compound & symmetry & method & remark & electron band mass [mₑ] \\
\hline
Cl2Mg2S & R-3m & DFT (LDA) & - & 0.50 \\
BiKO6Sn2 & P4mm & DFT (r2SCAN) & - & 0.28 \\
Na2S4SnTh & P2/m & DFT (PBEsol) & - & 0.93 \\
MgPbSe2 & P-3m1 & hybrid DFT (HSE06) & - & 0.26 \\
GeLi2Te4Zn & I-42m & DFT (r2SCAN) & - & 0.25 \\
AsInS3 & Cmc21 & r²SCAN+D3(BJ) & - & 0.43 \\
LiTaIrGa & F-43m & DFT (PBEsol) & - & 0.36 \\
K2Li2SeTe & P4mm & hybrid DFT (HSE06) & - & 0.28 \\
Ba3F3N & P21/m & PBEsol+D3 & - & 0.61 \\
Al4AsP3 & Amm2 & HLE17 & - & 0.37 \\
AsB4NP2 & R3m & mBJ & - & 0.35 \\
BaCs2H4 & I4/mmm & OFR2 & - & 0.75 \\
BiScSe3 & P21/m & GLLB-SC & - & 0.87 \\
Ca2ZnO3 & Pnma & r²SCAN+D3(BJ)-ATM & - & 0.40 \\
LaScTa2O8 & C2 & SG4 & - & 1.41 \\
HfO8SrV2 & C2/m & rSCAN & - & 1.19 \\
CaMgBiCl & R-3m & PBEsol+D3(BJ) & doubtful & 0.32 \\
Ag3FH2 & I4/mmm & hybrid DFT (HSE06) & - & 0.32 \\
Ba2MgAl2As4 & C2/m & HLE17 & - & 0.37 \\
CaZnSi2N4 & I-4 & r²SCAN+D4 & - & 0.35 \\
Mg2HgZnSe4 & I-42m & GLLB-SC & - & 0.16 \\
Cl3CuZn & Cmc21 & rVV10 & - & 0.33 \\
MgGe2S2Se & Immm & mTASK & - & 0.18 \\
AsKNa2 & Fm-3m & DFT (PBEsol) & - & 0.07 \\
BrCs2INa2O & I4mm & DFT (r2SCAN) & - & 0.35 \\
In3Sb2Te6Y & Cm & DFT (r2SCAN) & - & 0.22 \\
As2BrCClSr2 & Cm & rSCAN & - & 2.42 \\
AsCa4P2Rb & P4/mmm & r²SCAN+SOC & - & 0.53 \\
RbCsZn2As2 & P-3m1 & DFT (r2SCAN) & - & 0.08 \\
HgMgSe4Zn2 & I-42m & r²SCAN+D4 & - & 0.13 \\
BaZn2O3 & Immm & DFT (r2SCAN) & - & 0.32 \\
PbGe2SSeTe & I4mm & DFT (PBEsol) & - & 0.20 \\